Simulation summary

Within r²SCAN, a neutral vacancy on the silicon sublattice (next to 1 C) in ordered Si3.5Ge1.5C2 [R3, no. 146] (42-atom host supercell, chemical potentials taken from the elemental phases) is found to have a ΔEf of 2.23 eV.